DFT results

TiMo2NiP4 in P-3m1
functional: r²SCAN
electric field gradient V$_{zz}$ at Ti: -1.40 ×10²¹ V/m²
η$_Q$(Ti): 0.00
magnitude of the Ti quadrupole coupling constant: 8.37 MHz
highest zero-field quadrupole resonance frequency of the Ti nuclei: 1.79 MHz
electric field gradient V$_{zz}$ at Mo: -4.23 ×10²¹ V/m²
η$_Q$(Mo): 0.00

BiCrBO5 in C2/c
functional: r2SCAN+U
formation enthalpy: -1.99 eV per atom

Sc$_4$PdZn$_2$Al in R-3m, #166
functional: r²SCAN
spectral width of the indefinite-permittivity range: 0.00 eV
mean imaginary dielectric constant ε₂ due to interband transitions at wavelengths of 800 to 2500 nm: 27

K$_2$IrF$_6$ in P-3m1, #164
functional: r2SCAN shifted to the HSE06 gap
ordinary index n$_o$ at 589 nm (E ⊥ c): 1.68
c-axis refractive index at 589 nm: 1.58

Cu$_3$Ag in P4/mmm, #123
functional: r²SCAN
mean imaginary dielectric constant ε₂ due to interband transitions at wavelengths of 800 to 2500 nm: 8.5

BaCaMgSbP in Cmc2$_1$, #36
functional: r2SCAN+rVV10
incompressibility: 42 GPa

Li$_7$PaSe$_6$ in R3, #146
functional: r²SCAN
energy above the convex hull: 19 meV atom⁻¹
energy of cohesion: 3.79 eV per atom
calculated density: 4.14 g/cm^3
DFT+SOC formation energy: -1.468 eV per atom

La$_3$Rh$_3$Ga$_8$ in C2/m, #12
functional: r²SCAN
calculated band gap E$_g$: 0.00 eV

TlSiF$_5$ in Imm2, #44
functional: r2SCAN shifted to the HSE06 gap
n (E ∥ a, λ = 589 nm): 1.49
refractive index along the b axis at 589 nm: 1.48
c-axis refractive index at 589 nm: 1.49

LuPt2Si in Pnma
functional: r²SCAN
bare plasma frequency ω$_{pl}$: 3.14 eV
Fermi-surface rms average of v$_F$: 4.30 ×10⁵ m/s
product of electrical resistivity ρ and carrier mean free path λ: 22.5 ×10⁻¹⁶ Ω m²
smallest principal plasma frequency: 2.49 eV
ω$_p$,max: 3.45 eV
best-axis ρλ: 18.6 ×10⁻¹⁶ Ω m²

TlTe2O6 in Fd-3m
functional: r²SCAN
electric field gradient V$_{zz}$ at Tl: 0.00 ×10²¹ V/m²
electric field gradient V$_{zz}$ at Te: -6.40 ×10²¹ V/m²
η$_Q$(Te): 0.00
electric field gradient V$_{zz}$ at O: 15.3 ×10²¹ V/m²
η$_Q$(O): 0.38
magnitude of the O quadrupole coupling constant: 9.49 MHz

VFePt$_2$ in Pmmn, #59
functional: r²SCAN
formation enthalpy: -0.55 eV per atom

Sr$_2$NiIr$_3$As$_4$ in P-4m2, #115
functional: r²SCAN
density of states at the Fermi level with spin-orbit coupling: 0.49 per eV per atom

NaTlBeCl$_4$ in P2$_1$/m, #11
functional: r2SCAN+rVV10
electric field gradient V$_{zz}$ at Na: 0.42 ×10²¹ V/m²
η$_Q$(Na): 0.86
magnitude of the Na quadrupole coupling constant: 1.06 MHz
highest zero-field quadrupole resonance frequency of the Na nuclei: 0.591 MHz
electric field gradient V$_{zz}$ at Tl: 4.96 ×10²¹ V/m²
η$_Q$(Tl): 0.91

Rb$_2$CuRhBr$_6$ in P-3m1, #164
functional: r2SCAN+rVV10
electron mass m* in the basal (ab) plane: 0.76 m₀
effective mass of electrons along the crystallographic c axis: 3.4 m₀

double perovskite Ba$_2$YbRuO$_6$
functional: HSE06
calculated band gap E$_g$: 2.19 eV

Y2Ta4Zn3N3 in C2/c
functional: r²SCAN
calculated E$_g$^SOC: 0.00 eV

CaLa2Au8 in C2/m
functional: r²SCAN
(ρλ)_max (worst transport axis): 36.8 ×10⁻¹⁶ Ω m²

CaScGa$_2$ in Amm2, #38
functional: r²SCAN
average Bader charge of Ca: 1.34 e
average Bader charge of Sc: 1.47 e
average Bader charge of Ga: -1.40 e

Y$_2$MoRu$_3$ in R-3m, #166
functional: r²SCAN
electric field gradient V$_{zz}$ at Ru: 5.18 ×10²¹ V/m²
η$_Q$(Ru): 0.16
magnitude of the Ru quadrupole coupling constant: 57.6 MHz
highest zero-field quadrupole resonance frequency of the Ru nuclei: 17.2 MHz

C$_6$H$_{10}$FNO$_4$ in P-1, #2
functional: r2SCAN+rVV10
average electron effective mass: 6.80 m₀

CsLiPuTe$_3$ in Cmcm, #63
functional: r2SCAN+rVV10
average electron effective mass: 4.10 m₀

Mn$_5$Si$_3$ in Cmmm, #65
functional: r²SCAN
incompressibility: 112 GPa

Cs$_2$CeS$_3$ in Cmcm, #63
functional: r2SCAN+rVV10
ratio of bulk modulus to shear modulus: 3.54
longitudinal elastic wave velocity (v$_l$): 2.82 km/s
transverse wave speed c$_T$: 1.28 km/s
average acoustic velocity: 1.44 km/s
Debye characteristic temperature: 129 K
κ$_L$,min: 0.27 W/(m·K)